At the G₀W₀@r2SCAN + r2SCAN relaxation energies level, an interstitial gold atom in ordered Hf0.5Zr0.5O2 (space group No. 65) (remark: a lower state may be missing; spin-orbit coupling matters here, and is left out; less sure for a partly filled d or f shell; the carriers may be the host's own; an unsure finite-size correction; a charge may not be stable; the host's gap may be too narrow; not converged with the cell's size; not checked against measurements) shows a transition level above valence band (+4/+3) of 0.48 eV.

At the DD-r2SCAN level, the complex formed by an interstitial hydrogen atom and barium at the hafnium position in monoclinic hafnium dioxide (space group No. 14) (N↑ − N↓ equivalent to 1 μB at q = 0 and 0 μB at q = -1, higher-lying local minimum at q = -1) (remark: one charge is never the lowest (negative U)) shows a transition level above valence band (0/-1) of 1.84 eV and a transition level below conduction band (0/-1) of 4.74 eV.